First-principles data

- elementary step RhCl(PF3)2* → Rh(PF3)2* + Cl* on Al-covered Rh(211) with 5.6 preadsorbed Al atoms per nm², surface cell area 1.78 nm²: RPBE//rev-vdW-DF2 saddle-point energy with respect to the gaseous reactant -2.15 eV
- reaction MoCp2Cl2* → Mo(cyclo[CCHCHCHCH])CpCl2* + H* on Mo(110) precovered with 6.8 Cl per nm², surface cell area 1.75 nm²: RPBE//rev-vdW-DF2 (remark: any barrier to entering the layer is left out) saddle-point energy with respect to the gaseous reactant 1.72 eV
- reaction Ru(cymene)(chd)* → Ru(chd)* + cymene* on Ru(0001) precovered with 3.8 NH per nm², 1.59 nm² cell, chd: 1,3-cyclohexadiene, cymene: p-cymene: RPBE//rev-vdW-DF2 (remark: any barrier to entering the layer is left out; DFT didn't follow the whole path; the saddle is mainly another motion than the bond's breaking) saddle-point energy with respect to the gaseous reactant 2.92 eV
- Ir(CH2CHCH2)3(ads) → Ir(CH2CHCH2)2(ads) + CH2CHCH2(ads) on O-covered Ir(111), initial O coverage 5.0 atoms nm⁻², surface cell area 1.61 nm²: r2SCAN+rVV10//rev-vdW-DF2 (remark: the same calculation in rev-vdW-DF2 missed its lab check on clean surfaces' barriers; any barrier to entering the layer is left out; DFT didn't follow the whole path) saddle-point energy with respect to the gaseous reactant -1.61 eV